When the reaction Ga* + 3 F* + SiH4(g) → Ga vacancy + GaHF2(g) + SiH3F(g) at a top Ga atom (originally bonded to 5 F) on GaF<sub>3</sub>(01-12) slab at its fivefold-coordinated site (surface unit cell of 2.01 nm²) is calculated with r2SCAN+rVV10 (remark: this method missed its lab check on which materials etch), the overall reaction energy per atom removed is 3.92 eV.
We ran r2SCAN+rVV10 on the reaction Y* + 3 F* + 3 H(Me2amd)(g) → Y vacancy + Y(Me2amd)3(g) + 3 HF(g) (Me2amd = N,N'-dimethylacetamidinate) at a top Y atom (originally bonded to 8 F) on YF<sub>3</sub>(010) facet (surface unit cell of 1.66 nm²) (remark: this method missed its lab check on which materials etch) and found that its overall reaction energy per atom removed is 7.62 eV.
We ran RPBE//r2SCAN+rVV10 on the reaction Hf* + 4 F* + 2 NH3(g) → Hf vacancy + HfF2(NH2)2(g) + 2 HF(g) at a top Hf atom (originally bonded to 6 F) on HfF<sub>4</sub>(100) facet (surface unit cell of 1.52 nm²) (remark: r2SCAN+rVV10 missed its lab check on which materials etch) and found that its overall reaction energy per atom removed is 3.21 eV.
When the reaction Zr* + 4 F* + 4 SiI4(g) → Zr vacancy + ZrI4(g) + 4 SiFI3(g) at a top Zr atom (originally bonded to 6 F) on β-ZrF<sub>4</sub>(-111) surface (surface unit cell of 1.80 nm²) is calculated with RPBE//r2SCAN+rVV10 (remark: r2SCAN+rVV10 missed its lab check on which materials etch), the overall reaction energy per atom removed is -0.01 eV.
We ran ωB97M-V//r2SCAN+rVV10 on the etch reaction CdF2(s) + TMEDA(g) → CdF2(TMEDA)(g) (TMEDA = tetramethylethylenediamine) of crystalline CdF<sub>2</sub> in Fm-3m (remark: only r2SCAN+rVV10 has a lab check's verdict) and found that its overall reaction energy per atom removed is 1.58 eV.
We ran r2SCAN+rVV10 on the reaction Al* + 3 F* + 3 CF3COOH(g) → Al vacancy + Al(CF3COO)3(g) + 3 HF(g) at a top Al atom (originally bonded to 3 F and 3 O) on fluorinated α-Al2O3(0001), with 10.2 F per nm² (in a rebuilt form of the surface, 1.37 nm² cell) (remark: this method missed its lab check on which materials etch; the surface has many rebuilt forms, and lower ones may exist) and found that its overall reaction energy per atom removed is 4.72 eV.
When the reaction Pb* + 2 F* + 2 SiCl4(g) → Pb vacancy + PbCl2(g) + 2 SiFCl3(g) at a top Pb atom (originally bonded to 7 F) on β-PbF2(111) (1.35 nm² cell) is calculated with ωB97M-V//r2SCAN+rVV10 (remark: r2SCAN+rVV10 missed its lab check on which materials etch; may include a rearrangement of the surface; the vacancy's form may be peculiar to r2SCAN+rVV10), the overall reaction energy per atom removed is 1.01 eV.
When the reaction In* + 3 F* + Hacnac(g) → In vacancy + InF2(acnac)(g) + HF(g) (acnac = 4-iminopent-2-en-2-olate) at a top In atom (originally bonded to 6 F) on InF<sub>3</sub>(01-12) facet (surface unit cell of 1.17 nm²) is calculated with r2SCAN+rVV10 (remark: this method missed its lab check on which materials etch), the overall reaction energy per atom removed is 4.11 eV.
We ran r2SCAN+rVV10 on the reaction Sr* + 2 F* + SiBr4(g) → Sr vacancy + SrFBr(g) + SiFBr3(g) at a top Sr atom (originally bonded to 7 F) on SrF<sub>2</sub>(111) facet (surface unit cell of 1.29 nm²) (remark: this method missed its lab check on which materials etch) and found that its overall reaction energy per atom removed is 5.78 eV.
We ran rev-vdW-DF2//r2SCAN+rVV10 on the reaction Sc* + 3 F* + 3 Hacnac(g) → Sc vacancy + Sc(acnac)3(g) + 3 HF(g) (acnac = 4-iminopent-2-en-2-olate) at a top Sc atom (originally bonded to 5 F) on ScF3(100) at its fivefold site (1.62 nm² cell) (remark: r2SCAN+rVV10 missed its lab check on which materials etch; includes a rearrangement of the surface; the vacancy's form may be peculiar to r2SCAN+rVV10) and found that its overall reaction energy per atom removed is 4.96 eV.
When the etch reaction BaF2(s) + pyridine(g) → BaF2(py)(g) (py = pyridine) of crystalline BaF<sub>2</sub> in Fm-3m is calculated with ωB97M-V//r2SCAN+rVV10 (remark: only r2SCAN+rVV10 has a lab check's verdict), the overall reaction energy per atom removed is 3.39 eV.
We ran RPBE//r2SCAN+rVV10 on the reaction Zn* + 2 F* + 2 Hhfac(g) → Zn vacancy + Zn(hfac)2(g) + 2 HF(g) at a top Zn atom (originally bonded to 5 F) on ZnF<sub>2</sub>(101) facet (surface unit cell of 1.32 nm²) (remark: r2SCAN+rVV10 missed its lab check on which materials etch; a structure isn't fully relaxed) and found that its overall reaction energy per atom removed is 1.34 eV.
We ran HSE06-D3(BJ)//r2SCAN+rVV10 on the reaction La* + 3 Cl* + 2 HI(g) → La vacancy + LaClI2(g) + 2 HCl(g) at a top La atom (originally bonded to 8 Cl) on LaCl<sub>3</sub>(10-10) facet (surface unit cell of 1.96 nm²) (remark: r2SCAN+rVV10 missed its lab check on which materials etch) and found that its overall reaction energy per atom removed is 5.07 eV.
When the reaction Y* + 3 CH3OH(g) → Y vacancy holding 3 H + Y(OCH3)3(g) at a top Y atom (originally bonded to 5 O) on clean bixbyite Y<sub>2</sub>O<sub>3</sub>(111) (surface unit cell of 1.94 nm²) is calculated with r2SCAN+rVV10 (remark: this method missed its lab check on which materials etch), the overall reaction energy per atom removed is 1.50 eV.
We ran ωB97M-V//r2SCAN+rVV10 on the reaction Zr* + 4 F* + 4 H2O(g) → Zr vacancy + Zr(OH)4(g) + 4 HF(g) at a top Zr atom (originally bonded to 6 F; already out on the surface, 6.4 Å from its lattice site) on fluorinated monoclinic ZrO2(-111), with 18.0 F per nm² (in a rebuilt form of the surface, 1.33 nm² cell) (remark: r2SCAN+rVV10 missed its lab check on which materials etch; the surface has many rebuilt forms, and lower ones may exist; the surface is metastable, as it has a lower form) and found that its overall reaction energy per atom removed is 4.77 eV.
When the reaction Sn* + 4 F* + 3 CH3COOH(g) → Sn vacancy + SnF(CH3COO)3(g) + 3 HF(g) at a top Sn atom (originally bonded to 6 F) on SnF<sub>4</sub>(001) facet (surface unit cell of 1.65 nm²) is calculated with rev-vdW-DF2//r2SCAN+rVV10 (remark: r2SCAN+rVV10 missed its lab check on which materials etch), the overall reaction energy per atom removed is 2.65 eV.
We ran ωB97M-V//r2SCAN+rVV10 on the etch reaction AlF3(s) + 2 Htfac(g) → AlF(tfac)2(g) + 2 HF(g) (tfac = trifluoroacetylacetonate) of bulk AlF3 in R-3c (remark: only r2SCAN+rVV10 has a lab check's verdict) and found that its overall reaction energy per atom removed is 2.10 eV.
We ran ωB97M-V//r2SCAN+rVV10 on the reaction Hf* + 4 F* + H2(g) → Hf vacancy + HfHF3(g) + HF(g) at a top Hf atom (originally bonded to 6 F) on HfF<sub>4</sub>(-111) facet (surface unit cell of 1.78 nm²) (remark: r2SCAN+rVV10 missed its lab check on which materials etch) and found that its overall reaction energy per atom removed is 4.95 eV.
We ran r2SCAN+rVV10 on the etch reaction LiF(s) + CH3SH(g) → Li(SCH3)(g) + HF(g) of crystalline LiF in Fm-3m and found that its overall reaction energy per atom removed is 3.81 eV.
We ran ωB97M-V//r2SCAN+rVV10 on the reaction Hf* + 4 F* + 4 H2(g) → Hf vacancy + HfH4(g) + 4 HF(g) at a top Hf atom (originally bonded to 6 F) on HfOF<sub>2</sub> (amorphous) (surface unit cell of 1.39 nm²) (remark: r2SCAN+rVV10 missed its lab check on which materials etch; one site of one small amorphous model) and found that its overall reaction energy per atom removed is 12.07 eV.
When the reaction Hf* + 4 Cl* + 2 CF3COOH(g) → Hf vacancy + HfCl2(CF3COO)2(g) + 2 HCl(g) at a top Hf atom (originally bonded to 4 O and 3 Cl) on Cl-terminated (-111) surface of monoclinic HfO<sub>2</sub> with 9.2 Cl atoms per nm² (surface unit cell of 1.31 nm²) is calculated with rev-vdW-DF2//r2SCAN+rVV10 (remark: r2SCAN+rVV10 missed its lab check on which materials etch; includes the strain of a crowded layer; may include a rearrangement of the surface), the overall reaction energy per atom removed is 0.95 eV.
When the reaction Pd* + 2 Cl* + NMe3(g) → Pd vacancy + PdCl2(NMe3)(g) at a top Pd atom (originally bonded to 4 Cl) on α-PdCl2(110) (1.55 nm² cell) is calculated with HSE06-D3(BJ)//r2SCAN+rVV10 (remark: not checked against measurements), the overall reaction energy per atom removed is 3.77 eV.
We ran RPBE//r2SCAN+rVV10 on the reaction Ti* + 4 F* + 3 HCOOH(g) → Ti vacancy + TiF(HCOO)3(g) + 3 HF(g) at a top Ti atom (originally bonded to 4 O and 2 F) on anatase TiO<sub>2</sub>(101) covered with 10.3 F per nm² (surface unit cell of 1.16 nm²) (remark: r2SCAN+rVV10 missed its lab check on which materials etch) and found that its overall reaction energy per atom removed is 2.98 eV.
When the etch reaction NiO(s) + 2 HCl(g) + NH3(g) → NiCl2(NH3)(g) + H2O(g) of crystalline NiO in Fm-3m is calculated with RPBE//r2SCAN+rVV10 (remark: only r2SCAN+rVV10 has a lab check's verdict), the overall reaction energy per atom removed is -1.23 eV.